DFT results

crystal & case & functional & remark & Hf 4f7/2 binding energy shift relative to the substrate peak [eV] \\
\hline
hydroxylated monoclinic HfO$_2$ (-111) facet with 2.3 terminal OH and 2.3 μ-OH groups per nm² & surface Hf atom (bonded to 6 O, and to O of the adsorbate; 1.6 Å below the adsorbate-free surface's top heavy atom) beside the adsorbed product of the step O-H* + VOCl3 → O-VOCl2* + HCl, at a coverage of 0.76/nm² & PBEsol ΔSCF on r2SCAN+rVV10 geometries & its lab check passed, but had no case like this; the product may have lower forms; less sure for a transition metal in a compound & 0.11 \\